First-principles data

BaCa₃(CO₃)₄ (R32) was studied in r²SCAN (remark: elastically unstable), where its D_calc equals 3.06 g cm⁻³.
SrSb₂F₁₀ (Cc) was studied in r²SCAN+rVV10, where its D_calc equals 4.57 g cm⁻³.
Within r²SCAN, MgTi₂In₄ (I4/mmm) (remark: elastically unstable) is found to have a D_calc of 6.21 g cm⁻³.
Within r²SCAN, Ag₂ZrF₈ (P-3m1) (remark: elastically unstable) is found to have a D_calc of 4.60 g cm⁻³.
Within r²SCAN, Ba2Eu2Cu2Ti2O11 (P4/mmm) is found to have a D_calc of 6.83 g cm⁻³.
YbPtAs (P6₃/mmc) was studied in r²SCAN, where its D_calc equals 12 g cm⁻³.
Ag2FeF6 (P42/mnm) was studied in r²SCAN+U, where its D_calc equals 5.03 g cm⁻³.
Within r²SCAN+rVV10, InHTe (C2/m) is found to have a D_calc of 4.66 g cm⁻³.
Within r²SCAN, Ag7Zn2In2 (Imm2) is found to have a D_calc of 9.30 g cm⁻³.
Within r²SCAN+U, LaMoO₄ (P4/nbm) is found to have a D_calc of 5.91 g cm⁻³.
Experiment gives Li2O2 (P63/mmc) a density of 2.31 g/cm³. Li2O2 (P42/mnm) was studied in r²SCAN (remark: elastically unstable), where its D_calc equals 1.98 g cm⁻³.
Within r²SCAN, Zr₄CoAl (P4/mcc) (remark: elastically unstable) is found to have a D_calc of 6.31 g cm⁻³.
BaNi₂Bi₂ (I4/mmm) was studied in r²SCAN, where its D_calc equals 8.99 g cm⁻³.
Within r²SCAN+rVV10, Ba2NiRh (R3m) (remark: elastically unstable) is found to have a D_calc of 5.49 g cm⁻³.
Within r²SCAN, Ba₂GeSi₃ (Fmmm) is found to have a D_calc of 4.54 g cm⁻³.
Measurements on AgSbSe2 (halite, Fm-3m) find a density of 6.6 g/cm³. Within r²SCAN+rVV10, AgSbSe₂ (C2/c) is found to have a D_calc of 6.52 g cm⁻³.